DFT-r2SCAN gives B2 nickel monoaluminide a DOS within ~0.4 eV of E_F of 0.418 states/eV per atom. DFT (LDA) gives Cd_Sn in AuCuNi4Sn2 in R-3m, no. 166 (1 in every 8 substituted) a DOS within ~0.4 eV of E_F of 0.586 states/eV per atom. DFT-PBE gives C_i^× in BaPtSi3 in I4mm, no. 107 (25-atom supercell) a DOS within ~0.4 eV of E_F of 0.325 states/eV per atom. DFT-PBEsol gives tantalum(IV) carbide in Amm2, no. 38 a DOS within ~0.4 eV of E_F of 0.742 states/eV per atom. DFT-PBE predicts that V_Ni^× (site 2 of 2) in trinickel silicide in P4/mmm, no. 123 (32-atom supercell at +2% (001) epitaxial strain) has a DOS within ~0.4 eV of E_F of 0.562 states/eV per atom. DFT-PBEsol gives InS in Fm-3m a DOS within ~0.4 eV of E_F of 0.445 states/eV per atom. DFT-r2SCAN predicts that Si_Ti^× in C49 titanium disilicide (30-atom supercell) has a DOS within ~0.4 eV of E_F of 0.283 states/eV per atom. rev-vdW-DF2 gives Bi_Te (next to 3 Mo) in MoSe2TaTe2 in P3m1, no. 156 (doped with 12.5% bismuth and biaxially strained by +1.2% in the (0001) plane) (remark: doubtful) a DOS within ~0.4 eV of E_F of 0.570 states/eV per atom. DFT-PBE gives Mo_Ti in Si4TaTi in C2, no. 5 (1 in every 5 substituted) a DOS within ~0.4 eV of E_F of 0.415 states/eV per atom. DFT (LDA) predicts that ordered Cd0.25Hg0.75Te in Pm-3m, no. 221 has a DOS within ~0.4 eV of E_F of 0.469 states/eV per atom and a max. Γ phonon freq. (computed cell) of 131.0 cm-1. optB88-vdW gives a neutral Ru-on-Cu antisite in RuCuAl4 in P4/mmm (24-atom cell) a DOS within ~0.4 eV of E_F of 0.346 states/eV per atom. DFT-PBE gives C2NbSi in P63mc, no. 186 a DOS within ~0.4 eV of E_F of 0.399 states/eV per atom. DFT (LDA) gives Cl_Se (4-fold site) in Ag4CsSe3 in P4/mmm, no. 123 (1 in every 12 substituted) a DOS within ~0.4 eV of E_F of 0.309 states/eV per atom. AM05 gives TaW7N8 in Pm a DOS within ~0.4 eV of E_F of 0.465 states/eV per atom. DFT-r2SCAN predicts that P substituting for C in TiZrCN in R3m (1 in 7) has a DOS within ~0.4 eV of E_F of 0.303 states/eV per atom. r²SCAN+D3(BJ) predicts that Mo_W in NbSSe3W in P3m1, no. 156 (1 in every 4 substituted) (remark: doubtful) has a DOS within ~0.4 eV of E_F of 0.390 states/eV per atom. DFT-PBEsol gives V_Se^× (site 4 of 4) in a sheet of Mo3Se8Ta (36-atom supercell) a DOS within ~0.4 eV of E_F of 0.423 states/eV per atom. DFT-PBEsol gives Ga_Al in AlCuNi in I4mm, no. 107 (1 in every 9 substituted) a DOS within ~0.4 eV of E_F of 0.431 states/eV per atom. optB86b-vdW predicts that V_N^× in cubic zirconium(III) nitride (32-atom supercell) has a DOS within ~0.4 eV of E_F of 0.364 states/eV per atom. rev-vdW-DF2 predicts that Sb_Sn in S3SeSnTa in Pm, no. 6 (1 in every 4 substituted) has a DOS within ~0.4 eV of E_F of 0.280 states/eV per atom. PBE+D4 gives Ba_K (site 2 of 2) in potassium ozonide in I4/mcm, no. 140 (1 in every 8 substituted) (remark: doubtful) a DOS within ~0.4 eV of E_F of 0.650 states/eV per atom. r²SCAN+rVV10 predicts that Na3AgIn2 in Fd-3m has a DOS within ~0.4 eV of E_F of 0.331 states/eV per atom. PBE+D3(BJ) gives tellurium in Pm-3m, no. 221 a DOS within ~0.4 eV of E_F of 0.583 states/eV per atom, a G_H of 10.28 GPa, a Hill Young's modulus E_H of 29.10 GPa, an elastic stiffness coefficient c11 of 111.8 GPa, an elastic stiffness coefficient c12 of 30.75 GPa and an elastic stiffness coefficient c44 of 1.96 GPa. When Te (P3121) is measured, the shear modulus is 16.7 GPa (polycrystal, 298 K) and the Young's modulus is 41.2 GPa (291 K). DFT-PBE gives PdPtSi in I-4m2, no. 119 a DOS within ~0.4 eV of E_F of 0.418 states/eV per atom. DFT-PBE gives a 2D form of Br2CrO2V (remark: doubtful) a DOS within ~0.4 eV of E_F of 0.481 states/eV per atom, a spin polarisation in the vicinity of the Fermi level of 99.97 % and an E_mix (reference: VOBr and CrOBr sheets of the same type) of 6.057 meV per atom. RPBE gives Nb_W in C11b tungsten silicide (-2.4% biaxial strain in the (001) plane, 1/9 doping) a DOS within ~0.4 eV of E_F of 0.176 states/eV per atom. DFT-r2SCAN predicts that Zr_Hf (6-fold site) in Hf3Si2 in P4/mbm, no. 127 (1 in every 18 substituted) has a DOS within ~0.4 eV of E_F of 0.623 states/eV per atom. DFT-PBE predicts that O_i^× in Ca3LaSi8 in P-4m2, no. 115 (24-atom supercell) has a DOS within ~0.4 eV of E_F of 0.294 states/eV per atom. DFT-PBEsol predicts that Sc_Zr (site 2 of 3) in CHfN3Zr3 in R3m, no. 160 (1 in every 12 substituted) has a DOS within ~0.4 eV of E_F of 0.284 states/eV per atom. DFT-PBEsol predicts that Ti_Nb in C2NbZr in R-3m, no. 166 (1 in every 7 substituted) has a DOS within ~0.4 eV of E_F of 0.293 states/eV per atom. DFT-PBEsol predicts that Sn substituting for Zn in Li3Zn in Fm-3m (1 in 8) has a DOS within ~0.4 eV of E_F of 0.406 states/eV per atom. DFT-PBE gives As2P2Zn4Zr in P4/mmm, no. 123 a DOS within ~0.4 eV of E_F of 0.167 states/eV per atom.